First-principles data

orthorhombic cobalt sulfarsenide (space group Pmn21) (+2.4% shear strain between [010] and [001]) was studied in CHGNet 0.3.0 (machine-learned potential), where its energy relative to the unstrained structure equals 0.949 meV per atom and its shearing stress equals 0.804 GPa. Within DFT-r2SCAN, rhombohedral ordered ZnSe0.6Te0.4 (space group R3m) is found to have a ρ of 5.433 g/cc, an average distance from each atom to its closest neighbor of 2.489 Å, a lattice parameter along the a axis of 4.139 Å, a cell length c of 50.63 Å and an average distance from the Zn site to its 4 nearest neighbors of 2.535 Å. BaMnRhP2 (space group I-4m2) was studied in DFT-HSE06, where its density of states within about 0.2 eV of the Fermi energy equals 0.334 states/eV per atom, its G_Hill equals 56.81 GPa, its isotropic Young's modulus in the Voigt–Reuss–Hill (VRH) scheme equals 141.1 GPa, its C11 equals 211.7 GPa, its C12 equals 50.69 GPa and its C13 equals 54.94 GPa. Within DFT-PBEsol, monoclinic LaGaSe2 (space group P21) (at 2 GPa) is found to have a volume per atom of 23.2 Å3/atom. Within GW (G0W0 from r²SCAN), AlSe (space group Pnnm) is found to have a calculated minimum direct band gap of 2.655 eV. Within MS-PBEl, rhombohedral PbCdSe2 (space group R3m) is found to have an effective mass of electrons of 0.27 m₀. cubic NbPt3 (space group Pm-3m) was studied in DFT-PBEsol, where its density of states within about 0.4 eV of the Fermi energy equals 1.138 states/eV per atom and its highest Gamma-point phonon wavenumber of the calculated cell equals 170.1 cm-1. Within PET-MAD-S 1.6 (machine-learned potential), MgGeN2 (space group R-3m) (remark: doubtful: the cell is unstable against strain in DFT) is found to have a C44 of 2.47 GPa and a ν (Hill average) of 0.364. orthorhombic Y2ZrScP2 (space group Immm) was studied in WC, where its enthalpy of formation equals -1.16 eV per atom. trigonal B3P2Sb (space group P3m1) (+1.5% biaxial strain in the (0001) plane) was studied in AM05, where its energy relative to the unstrained structure equals 6.460 meV per atom and its average in-plane stress (tensile positive) equals 5.009 GPa. rhombohedral Y2N (space group R-3m) was studied in r²SCAN+SOC, where its volume per atom equals 21.1 Å3/atom. Within DFT-PBEsol, monoclinic LaAlSe2 (space group P21/m) is found to have a transverse sound velocity v_t of the polycrystalline aggregate of 2.635 km s⁻¹ and a Debye temperature Θ_D from the average sound velocity of 304.0 K. Within WC, ScPdCuGe2 (space group I-4m2) (-3.6% biaxial strain in the (001) plane) is found to have a calculated band-gap energy of 0.00 eV. rhombohedral B2NP (space group R3m) (+1.5% biaxial strain in the (0001) plane, other dimensions held) was studied in DFT-PBEsol, where its energy relative to the unstrained structure equals 6.345 meV per atom and its average in-plane stress (tensile positive) equals 7.656 GPa. orthorhombic Mg2OS (space group Pmmn) (+0.8% biaxial strain in the (001) plane) was studied in DFT-PBEsol, where its energy relative to the unstrained structure equals 0.900 meV per atom and its average in-plane stress (tensile positive) equals 1.573 GPa. Within DFT (LDA), tetragonal ordered In0.4Al0.6P (space group I-4m2) (at 3 GPa) (remark: without LO-TO splitting) is found to have a highest-frequency Γ mode without LO–TO splitting of 465 cm-1.